{"formula": "GdYPd6In", "sg": "P3m1", "xc": "r²SCAN", "bulk modulus B_0 [GPa]": 120}
{"formula": "Au-In compound Au3In", "case": "slab cut parallel to the (001) plane, thickness ≈ 10 Å, Sn substituted for the outermost In", "xc": "GGA-PBEsol", "remark": "doubtful", "average DOS within approximately ±0.2 eV of the Fermi level [states/eV per atom]": 0.284}
{"formula": "CaF2", "sg": "P-62m", "case": "neutral Ca vacancy (site 2 of 2), 27-atom cell", "xc": "r²SCAN", "mean radial displacement of the defect's first coordination shell (positive outward) [Å]": 0.157, "maximum displacement of a host atom from its unrelaxed position [Å]": 1.390}
{"formula": "Hf3Ta2S2Se8", "sg": "P1", "xc": "rVV10", "average DOS within approximately ±0.4 eV of the Fermi level [states/eV per atom]": 0.320}
{"formula": "KMnF3 (potassium manganese fluoride)", "case": "slab cut parallel to the (100) plane, thickness ≈ 9 Å, H substituted for the outermost F", "xc": "GGA-PBEsol", "calculated bandgap energy [eV]": 1.28}
{"formula": "NbPtGe (niobium platinum germanide)", "sg": "P2_1/m, no. 11", "case": "(010) slab, 3.9 Å thick film", "xc": "GGA-PBEsol", "surface energy [J/m²]": 1.89}
{"formula": "ordered InAl2.5Ga0.5BP5", "sg": "Cm, no. 8", "xc": "r²SCAN", "directionally averaged hole effective mass (harmonic mean) [m₀]": 0.341}
{"formula": "B1 ZrN", "case": "Fe_Zr, sublattice concentration 1/16", "xc": "r²SCAN+rVV10", "average DOS within approximately ±0.4 eV of the Fermi level [states/eV per atom]": 0.331, "degree of spin polarisation around E_F [%]": -4.16, "M_tot per cell [Bohr magnetons]": 3.663, "largest local magnetic moment (spin contribution) [Bohr magnetons]": 3.371}
{"formula": "Lu-Pb compound LuPb2", "sg": "I4/mmm, no. 139", "case": "(100) slab, 7.7 Å thick film", "xc": "HSE", "remark": "doubtful: it includes the strain energy of another functional's geometry", "surface energy [J/m²]": 0.78}
{"formula": "LaTaSi3 (lanthanum tantalum silicide)", "case": "slab cut parallel to the (11-20) plane, around 9 Å in thickness, indices relative to the ordered structure's axes, outermost Si exchanged for Ga", "xc": "HSE", "calculated bandgap energy [eV]": 0.00}
{"formula": "ordered Hf0.5Zr2.5AlN", "sg": "Amm2, no. 38", "xc": "AM05", "remark": "doubtful: it includes the strain energy of another functional's geometry", "energy of mixing ΔE_mix (reference states: Hf3AlN and Zr3AlN, both in space group Cmcm) [meV per atom]": 0.300}
{"formula": "Sc6PAs5", "sg": "C2/m", "case": "(010) surface, 5.7 Å film", "xc": "HISS", "remark": "doubtful: it includes the strain energy of another functional's geometry", "surface energy [J/m²]": 1.63}
{"formula": "CuAsSe", "sg": "Pnma, no. 62", "xc": "r²SCAN", "a [Å]": 11.74, "b lattice parameter [Å]": 3.930, "c [Å]": 5.570}
{"formula": "CaMg5Ag2", "sg": "Immm", "case": "(010) surface, 4.3 Å film", "xc": "GGA-PBEsol", "average DOS within approximately ±0.2 eV of the Fermi level [states/eV per atom]": 0.844}
{"formula": "Sr2Sc2Bi2S", "sg": "I4/mmm", "xc": "PET-MAD-S 1.6 (machine-learned potential)", "formation energy per atom [eV atom⁻¹]": -1.34}
{"formula": "Heusler FeCo2Ga", "case": "Au_Fe, sublattice concentration 1/8", "xc": "AM05", "remark": "doubtful", "M_tot per cell [Bohr magnetons]": 37.22}
{"formula": "Sc2S2Se", "sg": "Immm, no. 71", "case": "Br_Se, sublattice concentration 1/7", "xc": "HSE", "remark": "doubtful: it includes the strain energy of another functional's geometry", "ΔE_sub [eV]": 0.60}
{"formula": "Mn3B2O6", "sg": "Pnnm", "case": "S substituting for O (site 1 of 2), 1 in 24", "xc": "GGA-PBEsol", "remark": "not the ground state", "ΔE_sub [eV]": 3.61}
{"formula": "Ru2Ni3Al2Si3 (ruthenium nickel aluminum silicide)", "sg": "Amm2, no. 38", "xc": "r²SCAN", "mean interatomic distance between silicon and its 14 nearest neighbouring atoms [Å]": 2.646}
{"formula": "ordered Mg0.125Cd0.5Zn0.375O", "sg": "P3m1, no. 156", "case": "neutral V_Zn (site 1 of 3), 48-atom host supercell", "xc": "GGA-PBEsol", "remark": "doubtful: the moment doesn't fit the electron count, so bands are partly filled on this k-mesh", "M_tot per cell [Bohr magnetons]": 1.702, "largest local magnetic moment (spin contribution) [Bohr magnetons]": 0.277}
{"formula": "δ-Ni2Al3", "sg": "P-3m1", "xc": "TPSS", "average DOS within approximately ±0.4 eV of the Fermi level [states/eV per atom]": 0.286}
{"formula": "Ta2SnO6 (tantalum tin oxide)", "sg": "C2/m, no. 12", "case": "(010) slab, 7.7 Å thick film", "xc": "HSE", "surface energy [J/m²]": 0.54}
{"formula": "ordered Cd0.25Zn0.75S", "sg": "R3m, no. 160", "xc": "HSE", "formation energy per atom [eV atom⁻¹]": -0.90}
{"formula": "Ir-Co compound IrCo9", "sg": "P-6m2, no. 187", "xc": "GGA-PBEsol", "average DOS within approximately ±0.4 eV of the Fermi level [states/eV per atom]": 1.066, "degree of spin polarisation around E_F [%]": -31.85, "largest local magnetic moment (spin contribution) [Bohr magnetons]": 1.661}
{"formula": "ZrNi2Cu3", "sg": "Cmmm", "xc": "r²SCAN", "cell volume per atom [Å³ per atom]": 13.1}
{"formula": "RbTe (rubidium telluride)", "sg": "Pbam, no. 55", "case": "Ca_Rb, sublattice concentration 1/16", "xc": "r²SCAN", "ΔE_sub [eV]": 0.11}
{"formula": "VGeSb", "sg": "P4/nmm, no. 129", "case": "(100) slab, 7.2 Å thick film", "xc": "HSEsol", "E_vac − E_F [eV]": 4.29}
{"formula": "Lu2Ti2O7", "sg": "C2/m", "xc": "DSH", "calculated widest DOS gap near the Fermi level E_F [eV]": 7.398, "calculated HOMO-LUMO gap [eV]": 7.398}
{"formula": "ScMnAsO", "sg": "P4/nmm, no. 129", "xc": "GGA-PBEsol", "a [Å]": 3.667, "c [Å]": 8.133}
{"formula": "Fe3AlInSi3 (iron aluminum indium silicide)", "sg": "P-1, no. 2", "xc": "MS2", "remark": "doubtful: it includes the strain energy of another functional's geometry", "formation energy per atom [eV atom⁻¹]": -0.19}
{"formula": "paraelectric BaAl2O4", "xc": "LDA", "calculated widest DOS gap near the Fermi level E_F [eV]": 3.852, "calculated HOMO-LUMO gap [eV]": 3.852, "measured": "BaAl2O4 (P63): band gap = 5.8 eV (approximate)"}
{"formula": "Ca-Pd-Au compound Ca2PdAu", "case": "slab cut parallel to the (010) plane, thickness ≈ 9 Å, indices referred to the ordered cell", "xc": "LDA", "calculated bandgap energy [eV]": 0.00}